Simulation summary

crystal; symmetry; system; functional; remark; result
alpha-Al2O3; R-3c; C on Al's site next to C on O's site; HSE; "the host may rearrange around C_Al–C_O(+7); C_Al–C_O(+7) may not be converged; a level of C_Al–C_O may be missing; shallow levels aren't counted"; most positive stable net charge 7 e
ordered Bi₂Se₁.₅S₁.₅; No. 26; S-on-Se antisite, site 2a at 0 0.38 0.54, in the growth that favours it most; r2SCAN+rVV10 with HSE06 band edges; further charges may be stable; formation energy with the Fermi level at midgap 0.00 eV
Na₃Cd₂AsO₆; No. 12; Cd vacancy; r2SCAN with HSE06 band edges; -; "zero-phonon energy for electron capture at a centre of charge -1 1.20 eV; lattice relaxation energy for electron capture by the -1 charge state 0.99 eV; mean energy of the phonons coupled to electron capture by a center of charge -1 56 meV; lower-bound Huang-Rhys factor for capture of an electron by the defect with charge -1 17.6; classical ΔEb for nonradiative electron capture at charge -1 0.01 eV"
chalcopyrite MgSiP₂; No. 122; Si-on-Mg antisite, in the growth that favours it most; r2SCAN with HSE06 band edges; further charges may be stable; formation energy with the Fermi level at midgap 0.83 eV
Cu₂CdSnSe₃S(0 1 0); No. 8; outermost layer CdSnSeS, subsurface Cu₂Se₂; r²SCAN; -; E_vac − EF 5.2 eV
L-SbOF; -; O-site N, in the growth that favours it most; r2SCAN+rVV10 with HSE06 band edges; further charges may be stable; formation energy with the Fermi level at midgap 2.04 eV
CuZn₂GaTe₄(1 1 0); No. 121; outermost layer Zn₂Te₂, subsurface CuGaTe₂, from the bulk band edges; HSE; -; VBM depth below vacuum 5.4 eV
MgAl₂S₄; No. 62; Mg-site Li; r2SCAN with HSE06 band edges; -; "N_unpaired (q = +1) 0.00; N_unpaired (q = 0) 1; N_unpaired (q = -1) 0.00"
FeAl₃(1 0 1); No. 136; outermost layer Al, subsurface Al and Al, from the bulk band edges; HSE; -; VBM depth below vacuum 4.2 eV
bromellite (BeO); -; O-site F complexed with O-site F; r²SCAN; -; "metastable trap level Et − Ev (2+/+) 6.09 eV; metastable trap level Et − Ev (+/0) 5.89 eV; metastable trap level Et − Ev (0/−) 7.38 eV; metastable trap level Et − Ev (−/2−) 7.57 eV"
Cs; Im-3m; (100) surface, ending in Cs over Cs; r²SCAN; -; surface formation energy 0.1 J/m^2
B3 MgSe(2 1 1); -; outermost layer half a plane of MgSe, subsurface MgSe; r2SCAN+rVV10; -; "average surface energy 0.86 J/m^2; E − E_VBM of occupied surface states 1.75 eV; mean surface stress (fxx + fyy)/2 (tension positive) -0.1 N/m"